Calculated properties

Crystal & Symmetry & Case & Method & Remark & Result \\
\hline
4H-SiC & P63mc & Sc on Si's site next to interstitial O, 4H polytype, charge -3, on the Si site with 4 C at 1.88 to 1.89 Å & r2SCAN meta-GGA & such values missed their lab check & initial-state C 1s core-level binding energy shift relative to the pristine crystal, averaged over 2 atoms at 2.1 Å from the defect center (lower value of 2 inequivalent site types at that distance) -2.50 eV; C 1s BE shift vs. defect-free bulk in the initial-state approximation (single atom 2.1 Å from the defect centre, higher-valued of 2 environments at this distance) -2.44 eV; Si 2p binding-energy shift from the defect-free crystal in the initial-state approximation (average of 3 atoms 2.3 Å from the defect center) -1.25 eV; C 1s XPS binding energy shift from the pristine host (initial-state approximation, one atom 2.9 Å away from the defect center) -1.75 eV; C 1s binding-energy shift from the defect-free crystal in the initial-state approximation (average of 2 atoms 3.0 Å from the defect center) -1.73 eV; C 1s XPS binding energy shift from the pristine host (initial-state approximation, one atom 3.1 Å away from the defect center) -2.08 eV \\
diamond (carbon) & - & substitutional Fe (FeC), in the q = 0 charge state & r2SCAN meta-GGA & such values missed their lab check; one k-point can split like atoms by about 0.3 eV & C 1s binding-energy shift from the defect-free crystal in the initial-state approximation (average of 4 atoms 1.7 Å from the defect center) -1.02 eV; C 1s binding-energy shift from the defect-free crystal in the initial-state approximation (average of 11 atoms 2.6 Å from the defect center) -0.02 eV; C 1s binding-energy shift from the defect-free crystal in the initial-state approximation (average of 4 atoms 3.0 Å from the defect center) 0.05 eV \\